{"formula": "TiTaNbN₃", "sg": "Imm2, #44", "case": "uniaxially strained by +0.5% along [010]", "xc": "PBE", "density of states within about 0.2 eV of the Fermi level [states/eV per atom]": 0.429, "energy relative to the unstrained cell [meV/atom]": 0.402, "uniaxial stress, positive in tension [GPa]": 3.043}
{"formula": "AuCuSn2", "sg": "P-3m1", "case": "+1.5% uniaxial strain along [1-100], other dimensions held", "xc": "PBE", "remark": "doubtful: the k-mesh, or the interpolation on it, may be too coarse", "density of states within about 0.2 eV of the Fermi level [states/eV per atom]": 0.344, "mean Fermi velocity [10⁵ m/s]": 10.94}
{"formula": "Mo2Pt3", "sg": "P-3m1", "case": "on the lattice of Mo2Ru3", "xc": "r2SCAN", "density of states within about 0.2 eV of the Fermi level [states/eV per atom]": 1.216}
{"formula": "ZrSnSe₄", "sg": "P3̄m1, #164", "case": "lattice parameters set to VSnSe₄ values", "xc": "LDA", "density of states within about 0.2 eV of the Fermi level [states/eV per atom]": 0.173}
{"formula": "TiMo", "sg": "Cmmm", "case": "+2.4% shear strain between [100] and [010]", "xc": "PBE", "density of states within about 0.2 eV of the Fermi level [states/eV per atom]": 1.225, "mean Fermi velocity [10⁵ m/s]": 4.335, "energy relative to the unstrained cell [meV/atom]": 1.330, "shear stress [GPa]": 1.177}
{"formula": "VSn₂S₆", "sg": "P3̄m1, #164", "case": "-3% strain along the [112̄0] axis, no transverse cell relaxation", "xc": "LDA", "density of states within about 0.2 eV of the Fermi level [states/eV per atom]": 0.249, "spin polarisation near the Fermi level [%]": 83.39, "largest spin moment on one atom [μB]": 1.321}
{"formula": "TiWO₄", "sg": "Cmmm, #65", "case": "lattice parameters set to NbWO₄ values", "xc": "AM05", "remark": "doubtful", "density of states within about 0.2 eV of the Fermi level [states/eV per atom]": 0.636}
{"formula": "YV₂CoH₆", "sg": "Amm2, #38", "xc": "PBEsol", "density of states within about 0.2 eV of the Fermi level [states/eV per atom]": 0.382, "spin polarisation near the Fermi level [%]": -12.13, "largest spin moment on one atom [μB]": 0.968}
{"formula": "AsGaAlP₃", "sg": "P3m1, #156", "xc": "PBEsol", "density of states within about 0.2 eV of the Fermi level [states/eV per atom]": 0.205}
{"formula": "NbWMo₂", "sg": "Fm3̄m, #225", "xc": "r2SCAN", "density of states within about 0.2 eV of the Fermi level [states/eV per atom]": 0.467, "mean Fermi velocity [10⁵ m/s]": 7.301}
{"formula": "TiMo₃N₄", "sg": "P3̄m1, #164", "case": "(0001) in-plane biaxial strain of +1%", "xc": "LDA", "density of states within about 0.2 eV of the Fermi level [states/eV per atom]": 0.418, "energy relative to the unstrained cell [meV/atom]": 3.945, "mean in-plane stress, positive in tension [GPa]": 7.073}
{"formula": "MgZn", "sg": "Pm3̄m, #221", "case": "pressure: 2.5 GPa", "xc": "PBEsol", "density of states within about 0.2 eV of the Fermi level [states/eV per atom]": 0.307, "mean Fermi velocity [10⁵ m/s]": 12.81}
{"formula": "HfMoN₂", "sg": "P4/mmm, #123", "case": "lattice parameters set to HfZrN₂ values", "xc": "r2SCAN", "density of states within about 0.2 eV of the Fermi level [states/eV per atom]": 0.715, "mean Fermi velocity [10⁵ m/s]": 4.377}
{"formula": "Zr₂MoRu₃Si₃", "sg": "Amm2, #38", "case": "uniaxially strained by +2% along [100]", "xc": "r2SCAN+rVV10", "density of states within about 0.2 eV of the Fermi level [states/eV per atom]": 0.547}
{"formula": "NbReS3Se", "sg": "P3m1", "xc": "PBE+D3(BJ)", "density of states within about 0.2 eV of the Fermi level [states/eV per atom]": 0.756}
{"formula": "Cs2CdHgH6", "sg": "Fm-3m", "xc": "PBE+SOC", "density of states within about 0.2 eV of the Fermi level [states/eV per atom]": 0.112}
{"formula": "Mo₂S₃Se", "case": "two-dimensional crystal, lattice parameters set to Sn₂S₃Se values", "xc": "PBE", "remark": "doubtful", "density of states within about 0.2 eV of the Fermi level [states/eV per atom]": 0.622}
{"formula": "Li₂InPb", "sg": "Fm3̄m, #225", "xc": "r2SCAN", "density of states within about 0.2 eV of the Fermi level [states/eV per atom]": 0.295}
{"formula": "SrPd₂Ge₂", "sg": "I4/mmm, #139", "xc": "PBE", "density of states within about 0.2 eV of the Fermi level [states/eV per atom]": 0.564}
{"formula": "B2 ScAg", "sg": "Pm-3m", "xc": "r2SCAN", "density of states within about 0.2 eV of the Fermi level [states/eV per atom]": 0.712, "mean Fermi velocity [10⁵ m/s]": 5.255, "shear modulus (Hill average) [GPa]": 33.40, "Young's modulus (Hill average) [GPa]": 89.10, "elastic constant C11 [GPa]": 115.6, "elastic constant C12 [GPa]": 76.33}
{"formula": "TaWC₂", "sg": "R3̄m, #166", "xc": "SCAN", "density of states within about 0.2 eV of the Fermi level [states/eV per atom]": 0.356, "mean Fermi velocity [10⁵ m/s]": 7.793}
{"formula": "SrCaCu₂Sb₂", "sg": "P3̄m1, #164", "xc": "WC", "remark": "doubtful", "density of states within about 0.2 eV of the Fermi level [states/eV per atom]": 0.068}
{"formula": "iron(II) sulfide", "case": "two-dimensional crystal", "xc": "WC", "density of states within about 0.2 eV of the Fermi level [states/eV per atom]": 0.490}
{"formula": "Co₂Pt₃PdSi₃", "sg": "Amm2, #38", "xc": "r2SCAN", "density of states within about 0.2 eV of the Fermi level [states/eV per atom]": 0.230, "spin polarisation near the Fermi level [%]": -50.39, "largest spin moment on one atom [μB]": 1.454}